Simulation summary

1. HfRh [Pmma]: DFT-PBEsol formation energy -0.82 eV per atom [measured: HfRh (phase not stated): formation enthalpy = -191.6 kJ/mol (calorimeter at 1400 K, high-temperature mixing calorimetry)]